DFT results

optB88-vdW on rev-vdW-DF2 geometries gives an ordered monolayer of the thiol C6HF5S (R-SH → RS* + ½ H2, R = pentafluorophenyl) on clean TiN(100) (3.2 molecules per nm², 2 per cell) (remark: not checked against measurements; noisy by about 0.05 eV) a work function of the unfunctionalized surface of 3.19 eV.
optB88-vdW on rev-vdW-DF2 geometries gives an ordered monolayer of the thiol C7H8S (R-SH → RS* + ½ H2, R = benzyl) on clean Rh(111) single-crystal surface (4.02 molecules per nm², 2 per cell) (remark: not checked against measurements; noisy by about 0.05 eV) a work function of the unfunctionalized surface of 5.45 eV.
rev-vdW-DF2 predicts that an ordered monolayer of the thiol C11H22S (R-SH → RS* + ½ H2, R = undec-10-enyl) on clean Cu(100) single-crystal surface (3.94 molecules per nm², 1 per cell) (remark: not checked against measurements) has a work function of the unfunctionalized surface of 4.82 eV.
rev-vdW-DF2 predicts that an ordered monolayer of the alcohol C10H5F17O (R-OH → RO* + ½ H2, R = 1H,1H,2H,2H-perfluorodecyl) on bare Al(111) (3.63 molecules per nm², 1 per cell) (remark: not checked against measurements) has a work function of the unfunctionalized surface of 4.27 eV.